Computed values

With r2SCAN-D4//PBE0-D3(BJ), we obtain for the gas-phase reaction SbH2(OtBu) → SbH2(OH) + Me2C=CH2 (remark: not checked against measurements) a reaction enthalpy at 298 K of 61.9 kJ/mol.
With HSE06 + transition-state theory with a kT/h prefactor, we obtain for a regular Hf-O bond near the interface of amorphous HfO2 on amorphous InGaZn4O7 (1.7 Å into the amorphous HfO2 from interface 2, total charge 0, reaction: among the atoms of Hf-O + HF, a step that breaks In-F, Zn-F, Hf-O, Hf-O and O-H and forms Zn-O, O-H, Hf-F and Hf-F) (remark: one path at one site in one model; a more direct path may be much lower; not checked against measurements) a log10 of the zero-point-corrected forward rate per second (at 125 °C) of -13.0, a log10 of the zero-point-corrected forward rate per second (at 400 °C) of -2.2, a log10 of the zero-point-corrected reverse rate per second (at 125 °C) of 0.1 and a log10 of the zero-point-corrected reverse rate per second (at 400 °C) of 5.6.
Calculations on the reaction SiH3CH2CHCH2* → CH2CHCH2* + SiH3* on Si-terminated IrSi(011) (axes b < a < c) with RPBE//rev-vdW-DF2 (remark: a pose with a barely broken bond is lower; it probably has a faster way to split) yield an activation barrier from the adsorbed reactant of 1.52 eV.
With r²SCAN, we obtain for antipolar orthorhombic (Pbca) HfO2 with Dy on 18.8% of the cation sites and compensating vacancies on 4.69% of the O sites (stress-free, one quasi-random Hf26Dy6O61 cell) (remark: not checked against measurements; the polar phase is strongly distorted; a more distorted form of the stress-free antipolar phase is lower) an energy relative to the polar Pca21 phase of 2.7 meV per formula unit.
Calculations on the reaction Ru(tmm)(CO)3 → Ru(tmm)(CO)2* + CO* (Ru(tmm)(CO)3 = tricarbonyl(trimethylenemethane)ruthenium) at a full inhibitor layer of trichloro(propyl)silane (bound by Si(nPr)Cl3 → SiC3H7Cl2* + Cl*; 2.0 per nm²), less one molecule per cell, on bare Cu(111) (1.48 nm² cell, gas at 10 Pa) with transition-state theory on r2SCAN+rVV10 (remark: not checked against measurements; a higher saddle may lie on the way; the inhibitors move aside, over an unknown barrier; the product can fall back, so it assumes a further step that takes 1 s; with estimated vibrations) yield a log10 of the net rate per site in s⁻¹, ignoring competing reactions (150 °C) of 2.0, a log10 of the net rate per site in s⁻¹, ignoring competing reactions (250 °C) of 0.4 and a log10 of the net rate per site in s⁻¹, ignoring competing reactions (350 °C) of -1.8.
With PBEsol, we obtain for the clean Ti-terminated TiN(111) surface with an adsorbed Mn_3 cluster (most stable configuration found, no reaction with the surface) (remark: the same calculation in r2SCAN+rVV10 missed its lab check; the slab's magnetism may be an artefact) a binding energy per atom against isolated adatoms (positive if bound) of 0.35 eV, an energy to detach one atom as an isolated adatom of 0.72 eV and a binding energy per atom against free atoms (positive if bound) of 3.81 eV.
With ωB97M-V//ωB97X-D3(BJ), we obtain for gaseous TaCl5(C2H4) (name: pentachloro(ethylene)tantalum) a Ta 5d share of the extra electron's orbital in the relaxed anion of 55 %, a Cl 3p share of the extra electron's orbital in the relaxed anion of 23 %, a C 2p share of the extra electron's orbital in the relaxed anion of 16 %, a share of the extra electron's orbital in the relaxed anion that lies outside the free atoms' occupied shells of 5 % and a root-mean-square radius of the extra electron's orbital in the relaxed anion of 1.9 Å.
With a collision-limit estimate on CCSD(T)//PBE0-D3(BJ), we obtain for the gas-phase reaction P(OMe)3 → P(OMe)2 + OMe (remark: not checked against measurements) a log10 of an upper bound on the high-pressure rate constant in s⁻¹ (200 °C) of -23.9, a log10 of an upper bound on the high-pressure rate constant in s⁻¹ (300 °C) of -16.4 and a log10 of an upper bound on the high-pressure rate constant in s⁻¹ (400 °C) of -11.1.
With scalar-relativistic LDA, we obtain for a pair of neutral Ar and Kr atoms in vacuum (lowest potential curve found, separated-atom asymptote set to zero) (remark: the same calculation in r2SCAN missed its lab check on noble gases' repulsion below 80 eV) an interaction energy (0.2 Å apart) of 11797.2 eV, an interaction energy (0.25 Å apart) of 7213.1 eV, an interaction energy (0.3 Å apart) of 4698.9 eV, an interaction energy (0.35 Å apart) of 3242.6 eV, an interaction energy (0.4 Å apart) of 2340.9 eV and an interaction energy (0.45 Å apart) of 1705.0 eV.
Calculations on an H atom (neighbours Zn at 1.80 Å (which has 4 O); nearest O at 2.31 and 2.42 Å) with the most spin in its sphere at interstitial H (charge 0; as H on metal; nearest metals Zn at 1.8 Å, Ga at 2.5 Å, Ga at 2.6 Å, Ga at 2.8 Å and Zn at 2.9 Å) in InGaZnO4 (amorphous) with r²SCAN (remark: a learned potential made the glass; the structure isn't a minimum in HSE06; this form is never the stable one in HSE06) yield an isotropic ¹H hyperfine coupling of 1071 MHz, a principal ¹H hyperfine value (smallest in size) of 1069 MHz, a principal ¹H hyperfine value (middle in size) of 1071 MHz and a principal ¹H hyperfine value (largest in size) of 1074 MHz.
With r2SCAN+rVV10, we obtain for the reaction Si* + TaF5(g) → [1 Ta in Si's place, with 1 F adsorbed]* + SiF4(g) at a top Si atom (originally bonded to 4 O) on amorphous SiO2 with 1.4 free OH per nm² (1.45 nm² slab cell) (remark: not checked against measurements; one patch of a glass that a learned potential made; the site is in a strained three-membered ring; the surface is metastable, as it has a lower form) a reaction energy of the conversion of -1.25 eV.
Calculations on a free-standing (111) slab, 1.07 nm thick, of nickel monoaluminide (NiAl) (Pm-3m) (13-atomic-layer slab, Al termination on both surfaces, ordered O overlayer adsorbed on the upper one at a coverage of 7.1 atoms/nm²) with r²SCAN (remark: this method missed its lab check on elements' work functions) yield a work function (mean of the top and bottom faces) of 4.04 eV.
With PBE0-D3(BJ)//ωB97X-D3(BJ), we obtain for gas-phase negative ion formation via e⁻ + SiFClBr → SiFBr + Cl⁻ (remark: not checked against measurements) a thermochemical threshold energy at 0 K of -0.59 eV.
With harmonic transition-state theory on RPBE//rev-vdW-DF2, we obtain for MoO2Cl2(a) → MoOCl2(a) + O(a) on the Mo(110) surface with a preadsorbed oxygen density of 10.7 atoms/nm² (slab cell with a surface area of 1.12 nm²) (remark: the layer has a lower arrangement that the search missed; the barrier may be far too high, as the path may not begin at the reactant's lowest pose; the layer rearranges into a higher form than its reference, and a lower one may exist; may be too fast, as any rise to the separated fragments isn't counted) a log10 of the reaction probability per collision from the gas (300 °C, if the layer doesn't block it) of -5.9.
Calculations on the gas-phase ion-pair formation e⁻ + Nb(NtBu)F3 → Nb(NtBu)F2⁺ + F⁻ + e⁻ with PBE0-D3(BJ)//ωB97X-D3(BJ) (remark: not checked against measurements) yield a thermochemical threshold energy at 0 K of 10.45 eV.
With transition-state theory with Eckart tunneling on ωB97M-V//ωB97X-D3(BJ), we obtain for the gas-phase reaction CH3CH2SH + Si(OCH3)(OSiH3)3 → Si(OH)(OSiH3)3 + CH3CH2SCH3 (second reactant: a molecular model of a methoxy group; surface modeled: silica) (remark: not checked against measurements) a log10 of the rate constant in cm³ molecule⁻¹ s⁻¹ (100 °C, high-pressure limit) of -56.2, a log10 of the rate constant in cm³ molecule⁻¹ s⁻¹ (200 °C, high-pressure limit) of -47.7, a log10 of the rate constant in cm³ molecule⁻¹ s⁻¹ (300 °C, high-pressure limit) of -42.2 and a log10 of the rate constant in cm³ molecule⁻¹ s⁻¹ (400 °C, high-pressure limit) of -38.2.